NaCdVCl6 [P-31c]
functional: r2SCAN+U+rVV10 shifted to the HSE06 gap
ordinary refractive index at 589 nm: 1.87
c-axis refractive index at 589 nm: 1.83

C4H14F6N8S2Si [P-1]
functional: r2SCAN+rVV10 shifted to the HSE06 gap
589 nm refractive index along an indicatrix axis inclined at 30° to b: 1.51
refractive index at 589 nm at 39° to the c axis: 1.76
refractive index at 589 nm at 51° to the c axis: 1.88

Cs2LiPdF6 [C2/m]
functional: r2SCAN shifted to the HSE06 gap
n (E ∥ b, λ = 589 nm): 1.59
refractive index at 589 nm in a direction 11° from the a axis: 1.61
refractive index at 589 nm at 11° to the c axis: 1.65

Ag2NiMn2S6 [C2/m]
functional: r2SCAN shifted to the HSE06 gap
n (E ∥ b, λ = 589 nm): 2.27
refractive index at 589 nm in a direction 6° from the a axis: 3.04
refractive index at 589 nm nearly normal to the ab plane: 3.82